Simulation summary

Crystal, Space group, Case, Theory, Result
CoFe2O4, Fd-3m, (001) in-plane biaxial strain of -1%, PBE+U, calculated band gap 0.59 eV
Ba2RuNbO6, Fm-3m, -, MACE-MPA-0 (machine-learned potential), formation energy -2.50 eV per atom